Calculated properties

At the PBEsol level, trigonal Tl2SnF6 (P-3m1) shows a theoretical E_gap of 4.15 eV. At the HSE06 level, monoclinic WS4 (C2) shows a theoretical E_gap of 1.87 eV.